DFT results

Ge3LuO9Rb3 (P63/mmc, No. 194)
functional: r2SCAN meta-GGA
theoretical band gap: 3.69 eV

P2RaSn2 (P42mc, No. 105), temperature: 300
functional: r2SCAN meta-GGA
lattice thermal conductivity in its best direction at 300 K by the Boltzmann equation in r2SCAN: 0.57 W/(m K)
lattice thermal conductivity in its worst direction at 300 K by the Boltzmann equation in r2SCAN: 0.49 W/(m K)
ratio of the best direction's lattice thermal conductivity to the worst's at 300 K by the Boltzmann equation in r2SCAN: 1.17
mean lattice thermal conductivity with one isotope of each element at 300 K by the Boltzmann equation in r2SCAN: 0.55 W/(m K)
mean width of the phonons, as a share of their frequency, at 300 K by the Boltzmann equation in r2SCAN: 3.4 %
share of the lattice thermal conductivity that is tunnelling between modes at 300 K by the Boltzmann equation in r2SCAN: 24 %

HInO2 (Pmn21, No. 31)
functional: r2SCAN meta-GGA
electronic permittivity by r2SCAN: 3.85

HfLiTe3Tl (Cmcm, No. 63)
functional: r2SCAN meta-GGA
density: 7.24 g/cm³
energy above competing phases: 26 meV/atom
cohesive energy: 3.67 eV/atom

Cd3MgSe4 (P-43m, No. 215), start: r²SCAN
functional: G0W0@r²SCAN
least direct gap by G0W0 from r2SCAN: 2.44 eV
excess of the least direct gap over the band gap by G0W0 from r2SCAN: 0.00 eV

Bi6ClNi (C2/m, No. 12)
functional: r²SCAN+rVV10
volume: 31.0 Å³ per atom

MgNaO4V (Cmcm, No. 63), temperature: 300, mass of: Na, mass: 6.9
functional: Boltzmann equation in r²SCAN, with Na's mass set to 6.9
mean lattice thermal conductivity at 300 K by the Boltzmann equation in r2SCAN, with one element's mass changed: 3.12 W/(m K)
lattice thermal conductivity in its best direction at 300 K by the Boltzmann equation in r2SCAN, with one element's mass changed: 3.23 W/(m K)
lattice thermal conductivity in its worst direction at 300 K by the Boltzmann equation in r2SCAN, with one element's mass changed: 3.02 W/(m K)
ratio of the best direction's lattice thermal conductivity to the worst's at 300 K by the Boltzmann equation in r2SCAN, with one element's mass changed: 1.07
mean lattice thermal conductivity with one isotope of each element at 300 K by the Boltzmann equation in r2SCAN, with one element's mass changed: 3.13 W/(m K)
mean width of the phonons, as a share of their frequency, at 300 K by the Boltzmann equation in r2SCAN, with one element's mass changed: 5.0 %

TiBeP (P4/nmm)
functional: r2SCAN meta-GGA
magnetic moment: 0.00 μB per atom

CaCu5-type Fe5Th, double counting: fixed, kelvin: 600
functional: PBEsol+DMFT at 600 K with a fixed double counting
magnetic ions' share of the states at the poorer edge of the gap by DMFT, taken as 0 if there is no gap or a wide band sets it: 0.0 %

InS3Y (R3m, No. 160)
functional: r²SCAN+rVV10
density: 3.93 g/cm³
energy above competing phases: 67 meV/atom
cohesive energy: 4.78 eV/atom

K2Ni3S4 (Fddd), temperature: 300
functional: Boltzmann equation in PET-OMat, on a structure that the potential relaxed and DFT didn't
share of the lattice thermal conductivity that is tunnelling between modes at 300 K by the Boltzmann equation in a learned potential: 9 %
share of the heat-carrying phonons' scattering that is by four-phonon collisions at 300 K by the Boltzmann equation in a learned potential: 18 %
free path beyond which half of the heat is carried at 300 K by the Boltzmann equation in a learned potential: 6.8 nm

Ca2CdMg (Fm-3m, No. 225)
functional: r2SCAN meta-GGA
density: 3.07 g/cm³
energy above competing phases: 25 meV/atom
cohesive energy: 1.96 eV/atom
states at Fermi level: 0.70 per eV per atom